Simulation summary

Ti(C2H4)CpCl2 adsorbed on Al-terminated Al3Ti(110)
functional: rev-vdW-DF2
remark: some starts fell apart, so it may be short-lived
maximum Ti-Cl bond length within the adsorbate: 2.48 angstrom